Q: What does rev-vdW-DF2 give for Rh(hfac)(CO)2 adsorbed on Rh(211) precovered with 5.6 O per nm² (1.78 nm² cell, hfac: hexafluoroacetylacetonate)?
A: The shortest rhodium-rhodium bond from adsorbate to surface is 2.63 Å, the d_min(C–Rh), adsorbate C to surface Rh is 1.97 Å, the longest Rh–C bond in the adsorbed species is 2.06 Å, the longest C–O bond in the adsorbed species is 1.27 Å, the longest Rh–O bond in the adsorbed species is 2.14 Å and the longest C–C bond in the adsorbed species is 1.55 Å.